Calculated properties

| compound | system | functional | mean bond length of B (inside a domain) [Å] | mean bond length of B (at the wall) [Å] | mean bond length of B (at the moving wall's transition state) [Å] |
|---|---|---|---|---|---|
| w-BN with a 180° domain wall on (11$\bar{2}$0) | armchair domain wall between opposite polarities, -4% biaxial strain transverse to the polar axis | r2SCAN+rVV10 | 1.524 | 1.514 | 1.511 |